First-principles data

interstitial H in the stack Ru(0001)/amorphous SiO2/Ru(0001), with 1.1 additional O/nm², 1.1 Å from the outermost atomic plane of the electrode at interface 1, 10.5×10¹³ cm⁻²; r²SCAN (remark: one site in one model; not checked against measurements); formation energy at the electrode's Fermi level (against H2 molecules) -0.68 eV
interstitial H in a stack of amorphous HfO2 between TiN(111) electrodes with 5.2 more O per nm², 8.9 Å from the electrode's outer plane at interface 1, in the amorphous HfO2, 8.6×10¹³ per cm²; r²SCAN (remark: one site in one model; the defect moves or rebonds away from this site; includes a wider rearrangement of the stack; only one void was searched; not checked against measurements); formation energy at the electrode's Fermi level (against H2 molecules) -2.04 eV
F on O's site in a stack of amorphous HfO2 and amorphous SiO2 between TiN(001) electrodes with 1.7 more O per nm², 2.1 Å off the electrode's outermost plane at interface 2 (with a-SiO2), site: 1 Si + 1 Ti, 8.6×10¹³ per cm²; r²SCAN (remark: one site in one model; not checked against measurements); formation energy at the electrode's Fermi level (against F2 molecules and O2 molecules) -0.16 eV
O vacancy in an W(110)–a-HfO2–W(110) sandwich containing 6.2 surplus O atoms per nm², in amorphous HfO2, 9.6 Å from the outermost electrode layer at interface 1, site with 3 Hf nearest neighbours, areal density 8.8×10¹³ cm⁻²; HSE (remark: one site in one model; only metastable here; not checked against measurements); formation energy at the electrode's Fermi level (against O2 molecules) 6.53 eV; scavenging energy to move this site's O into the electrode (negative if favourable) (between the electrode's inner atoms) 7.11 eV; energy to move this site's O to the nearer interface (negative if favourable) 2.78 eV
V_O in a TiN(001)/a-Ta2O5/TiN(001) stack, in amorphous Ta2O5, 3.9 Å from the outermost electrode layer at interface 1, site with 2 Ta nearest neighbours, areal density 8.6×10¹³ cm⁻²; r²SCAN (remark: one site in one model; not checked against measurements); formation energy at the electrode's Fermi level (against O2 molecules) 5.55 eV; scavenging energy to move this site's O into the electrode (negative if favourable) (on an inner site of the electrode's N, which is pushed towards the interface or into it) 6.04 eV; scavenging energy to move this site's O into the electrode (negative if favourable) (in a vacancy of N that the electrode already has) 0.83 eV; energy to move this site's O to the nearer interface (negative if favourable) 2.16 eV
V_O in a TiN(001)/a-Al2O3/TiN(001) stack, interface #2, 2.0 Å from the electrode's outermost atomic layer, first shell of 2 Al and 1 Ti, 8.6×10¹³/cm²; HSE (remark: one site in one model; not checked against measurements); formation energy at the electrode's Fermi level (against O2 molecules) 5.77 eV; scavenging energy to move this site's O into the electrode (negative if favourable) (on an inner site of the electrode's N, which is pushed towards the interface or into it) 6.63 eV; scavenging energy to move this site's O into the electrode (negative if favourable) (in a vacancy of N that the electrode already has) 1.75 eV; energy to move this site's O to the nearer interface (negative if favourable) 1.52 eV
Cl on O's site in a stack of monoclinic HfO2(010) between Pt(111) electrodes, 2.1 Å from the electrode's outer plane at interface 1, at a site bonded to 2 Hf + 1 Pt, 9.4×10¹³ per cm²; GGA-PBEsol (remark: one site in one model; not checked against measurements); formation energy at the electrode's Fermi level (against Cl2 molecules and O2 molecules) 1.30 eV
N_O in an MIM capacitor (orthorhombic Hf0.5Zr0.5O2 insulator, TiN(111) electrodes), interface #2, 1.4 Å from the electrode's outermost atomic layer, first shell of 2 Hf and 3 Ti, 6.3×10¹³/cm²; GGA-PBEsol (remark: one site in one model; not checked against measurements); formation energy at the electrode's Fermi level (against N2 molecules and O2 molecules) 1.86 eV
an O vacancy in a stack of amorphous SiO2 between Mo(110) electrodes with 1.8 more O per nm², 8.1 Å from the electrode's outer plane at interface 1, in the amorphous SiO2, at a site bonded to 2 Si, 8.9×10¹³ per cm²; LAK (remark: one site in one model; not checked against measurements); formation energy at the electrode's Fermi level (against O2 molecules) 5.33 eV; scavenging energy to move this site's O into the electrode (negative if favourable) (between the electrode's inner atoms) 4.31 eV; energy to move this site's O to the nearer interface (negative if favourable) 1.27 eV
interstitial oxygen in an a-HfO2 stack contacted on both sides by Ti3AlC(001) electrodes, 9.1 Å from the outermost electrode plane at interface 1, in a-HfO2, 7.2×10¹³ cm⁻²; HSE (remark: one site in one model; includes a wider rearrangement of the stack; a lone defect's would differ; run without spin; only one void was searched; not checked against measurements); formation energy at the electrode's Fermi level (against O2 molecules) -4.46 eV
Si on Hf's site in a stack of amorphous HfO2 between Ru(0001) electrodes, 3.0 Å from the electrode's outer plane at interface 1, at a site bonded to 5 O + 3 Ru, 10.5×10¹³ per cm²; r²SCAN (remark: one site in one model; includes another atom's leaving its site; includes a wider rearrangement of the stack; not checked against measurements); formation energy at the electrode's Fermi level (against Si and hcp Hf) 2.17 eV
N_O in a-Al2O3 between ruthenium electrodes with (0001) surfaces, in amorphous Al2O3, 8.4 Å from the outermost electrode layer at interface 1, site with 3 Al nearest neighbours, areal density 10.5×10¹³ cm⁻²; HSE (remark: one site in one model; includes a wider rearrangement of the stack; a lone defect's would differ; run without spin; not checked against measurements); formation energy at the electrode's Fermi level (against N2 molecules and O2 molecules) 3.44 eV
an O vacancy in a stack of monoclinic ZrO2(010) between TiN(001) electrodes, 2.0 Å from the electrode's outer plane at interface 1, at a site bonded to 1 Ti + 2 Zr, 9.2×10¹³ per cm²; r²SCAN (remark: one site in one model; not checked against measurements); formation energy at the electrode's Fermi level (against O2 molecules) 6.11 eV; scavenging energy to move this site's O into the electrode (negative if favourable) (in a vacancy of N that the electrode already has) 1.54 eV; energy to move this site's O to the nearer interface (negative if favourable) 0.58 eV
V_O in TaN(001)/a-HfO2/TaN(001) with 4.8 additional O/nm², in amorphous HfO2, 5.7 Å from the outermost electrode layer at interface 1, site with 3 Hf nearest neighbours, areal density 8.0×10¹³ cm⁻²; r²SCAN (remark: one site in one model; only metastable here; includes a wider rearrangement of the stack; not checked against measurements); formation energy at the electrode's Fermi level (against O2 molecules) 6.58 eV; scavenging energy to move this site's O into the electrode (negative if favourable) (in a vacancy of N that the electrode already has) 4.68 eV; energy to move this site's O to the nearer interface (negative if favourable) 3.12 eV
interstitial O in a stack of amorphous Al2O3 between TaN(001) electrodes, 2.9 Å inside the electrode from interface 1, 8.0×10¹³ per cm²; r²SCAN (remark: one site in one model; the defect moves or rebonds away from this site; includes a wider rearrangement of the stack; not checked against measurements); formation energy at the electrode's Fermi level (against O2 molecules) -2.44 eV
C interstitial in an Mo(110)/amorphous Al2O3/Mo(110) stack, 1.3 Å from the outermost atomic plane of the electrode at interface 1, 8.9×10¹³ cm⁻²; GGA-PBEsol (remark: one site in one model; includes a wider rearrangement of the stack; not checked against measurements); formation energy at the electrode's Fermi level (against graphite) -0.01 eV